DFT results

According to PBEsol, a neutral Na vacancy defect in orthorhombic NaK2I3 (No. 71) (supercell size: 30 atoms) (remark: doubtful) has a total spin magnetic moment of the cell of 0.228 μ_B and a largest atomic spin magnetic moment of 0.017 μ_B.
According to PBEsol, a N-on-O substitution (site 4 of 7) in triclinic ZrNa2Ge2O7 (No. 2) (1/14 substitution) has a total spin magnetic moment of the cell of 1 μ_B and a largest atomic spin magnetic moment of 0.609 μ_B.
At the PBEsol level, a Cr-on-Ta substitution in orthorhombic tantalum(V) oxide (Ta2O5) (No. 65) (1/8 substitution) shows a total spin magnetic moment of the cell of 1 μ_B and a largest atomic spin magnetic moment of 0.828 μ_B.
According to PBEsol+SOC, a C-on-O substitution (site 3 of 4) in monoclinic lanthanum tantalate (No. 14) (doped with 6.25% carbon) has a total spin magnetic moment of the cell of 1.997 μ_B, a largest atomic spin magnetic moment of 0.662 μ_B and a maximum magnitude of the site-projected orbital moment of 0.003 μ_B.
According to TASK, a neutral Br interstitial in trigonal NaKTeBr6 (No. 149) (supercell size: 27 atoms) has a total spin magnetic moment of the cell of 1 μ_B and a largest atomic spin magnetic moment of 0.395 μ_B.
According to PBEsol, Ba3Mn3Zn3Se8S (P1) (middle pair) (remark: not the ground state) has a total spin magnetic moment of the cell of 30 μ_B, a largest atomic spin magnetic moment of 4.432 μ_B and a pair binding energy (negative = bound) of -0.002 eV.
At the r2SCAN level, a Te-on-Cl substitution (site 1 of 4) in orthorhombic cuprous aluminum chloride (CuAlCl4) (No. 33) (1/16 substitution) shows a total spin magnetic moment of the cell of 1.002 μ_B and a largest atomic spin magnetic moment of 0.388 μ_B.
According to r2SCAN, a neutral Ga vacancy (site 3 of 4) in InGa4Al2As7 (R3m) (42-atom cell) (remark: doubtful) has a total spin magnetic moment of the cell of 0.250 μ_B and a largest atomic spin magnetic moment of 0.052 μ_B.
According to r2SCAN, a Ga-on-Ge substitution in monoclinic Na2GeS3 (No. 14) (doped with 12.5% gallium) has a total spin magnetic moment of the cell of 1 μ_B and a largest atomic spin magnetic moment of 0.362 μ_B.
At the OFR2 level, a neutral N interstitial in monoclinic ordered Sc0.2In0.8N (No. 8) (supercell size: 30 atoms) shows a total spin magnetic moment of the cell of 1.074 μ_B and a largest atomic spin magnetic moment of 0.384 μ_B.
At the LDA level, a neutral Li vacancy defect in a sheet of Li2TeI6 (supercell size: 63 atoms) shows a total spin magnetic moment of the cell of 1 μ_B and a largest atomic spin magnetic moment of 0.104 μ_B.
At the HSE06 level, a Sn-on-Ti substitution (site 2 of 2) in rhombohedral MnTi4Se8 (No. 166) (1/16 substitution) (remark: doubtful) shows a total spin magnetic moment of the cell of 26.34 μ_B.
At the LDA level, a neutral H interstitial defect in trigonal ordered In0.25Al0.75P0.25As0.75 (No. 156) (supercell size: 48 atoms) (remark: doubtful) shows a total spin magnetic moment of the cell of 0.333 μ_B and a largest atomic spin magnetic moment of 0.106 μ_B.
At the rVV10 level, Si substituting for As in BiAsSe3 (R3m) (1 in 7) shows a total spin magnetic moment of the cell of 0.981 μ_B and a largest atomic spin magnetic moment of 0.205 μ_B.
According to PBEsol, an As-on-Se substitution (next to 4 Mg) in tetragonal ordered Mg0.4Hg0.2Zn0.4Se (No. 119) (1/25 substitution) (remark: doubtful: the moment doesn't fit the electron count, so bands are partly filled on this k-mesh) has a total spin magnetic moment of the cell of 0.502 μ_B and a largest atomic spin magnetic moment of 0.163 μ_B.
At the LDA level, a neutral Li interstitial in CsMnTe2 (P-1) (32-atom cell) (remark: doubtful) shows a total spin magnetic moment of the cell of 0.329 μ_B and a largest atomic spin magnetic moment of 4.117 μ_B.
At the r2SCAN+D3(BJ) level, As substituting for S (site 2 of 3) in Si2S3Se (Cm) (1 in 24) shows a total spin magnetic moment of the cell of 1 μ_B and a largest atomic spin magnetic moment of 0.372 μ_B.
At the r2SCAN level, a Be-on-In substitution in tetragonal cadmium indate (CdIn2O4) (No. 141) (1/8 substitution) shows a total spin magnetic moment of the cell of 1 μ_B and a largest atomic spin magnetic moment of 0.352 μ_B.
According to vdW-DF-cx+SOC, a Cd-on-Pt substitution in L10 PtNi (No. 123) (doped with 12.5% cadmium) (remark: doubtful) has a total spin magnetic moment of the cell of 4.922 μ_B and a largest atomic spin magnetic moment of 0.432 μ_B.
According to PBEsol, a neutral Mg vacancy (site 1 of 2) in Mg4CdZnO6 (C2/m) (24-atom cell) has a total spin magnetic moment of the cell of 2 μ_B and a largest atomic spin magnetic moment of 0.337 μ_B.
At the r2SCAN level, a neutral Cl vacancy defect in trigonal InZnCsCl6 (No. 149) (supercell size: 27 atoms) shows a total spin magnetic moment of the cell of 1 μ_B and a largest atomic spin magnetic moment of 0.268 μ_B.
According to TM, a neutral As vacancy defect (site 1 of 4) in orthorhombic Ga7P3As4 (No. 44) (supercell size: 28 atoms) (remark: doubtful) has a total spin magnetic moment of the cell of 0.464 μ_B and a largest atomic spin magnetic moment of 0.059 μ_B.
At the PBEsol level, a Cu-on-Mg substitution in chalcopyrite magnesium silicon phosphide (1/16 substitution) (remark: doubtful: the moment doesn't fit the electron count, so bands are partly filled on this k-mesh) shows a total spin magnetic moment of the cell of 0.750 μ_B and a largest atomic spin magnetic moment of 0.156 μ_B.
At the HSE06 level, a Cd-on-Al substitution (site 1 of 5) in trigonal Al5Ga3N7P (No. 156) (1/15 substitution) (remark: doubtful) shows a total spin magnetic moment of the cell of 0.000 μ_B and a largest atomic spin magnetic moment of 0.000 μ_B.